Simulation summary

With rev-vdW-DF2//r2SCAN+rVV10, we obtain for the reaction [C5H9O2]* + Hf(NMe2)4 → NMe2* + [C5H9O2]Hf(NMe2)3* (Hf(NMe2)4 = tetrakis(dimethylamido)hafnium) at a full inhibitor layer of pivalic acid (bound by tBuCOOH → C5H9O2* + ½ H2; 3.8 per nm²) on clean ruthenium (0001) surface (1.57 nm² cell) (remark: not checked against measurements; a chelated product may be lower; a product has no bond to the surface, and might desorb) a final-state energy with products adsorbed, relative to reactants at infinite separation of -0.48 eV.